crystal; case; method; remark; result
a free-standing (010) film of 6 cation layers cut from polar orthorhombic (Pca21) Hf0.5Zr0.5O2; polar axis c, Hf and Zr in alternate planes, bare; one-shot HSE06 on r2SCAN+rVV10 orbitals and geometries; "this method missed its lab check; the k-mesh can miss a band edge"; ionization energy from the bulk VBM averaged over both surfaces 8.48 eV
a free-standing (101) film of 4 cation layers cut from tetragonal (P42/nmc) HfO2; indexed on a 3.6 × 3.6 × 5.2 Å cell, bare; HSE06 on r2SCAN+rVV10 geometries; "not checked against measurements; the k-mesh can miss a band edge"; "mean IE of the two faces 7.85 eV; average electron affinity (EA) of the top and bottom surfaces 1.94 eV; computed E_gap (counting any surface states) 5.90 eV"